Calculated properties

r2SCAN gives an O atom (bonded to 2 In and 1 Zn; to 2 In, 1 Ga and 1 Zn without the defect; 1.60 Å from the defect) at an O vacancy holding two H (charge +2; as one H on metal and a hydroxyl; the missing O was bonded to 1 In, 1 Ga and 2 Zn; nearest metals Ga at 1.9 Å, Zn at 2.1 Å, Zn at 2.5 Å, In at 2.6 Å and Ga at 3.5 Å) in amorphous InGaZnO₄ quenched at 3 K/ps (remark: not checked against measurements; a learned potential made the glass; includes a lasting rearrangement of the glass; without the cell's charged background, about 0.2 eV higher per unit of positive charge; with the core hole its sign may differ) an O 1s binding energy shift in the initial-state approximation, relative to the O mean in the pristine film of 0.22 eV and an initial-state contribution to the O 1s binding energy shift, referenced to the same atom with no defect present of -0.09 eV.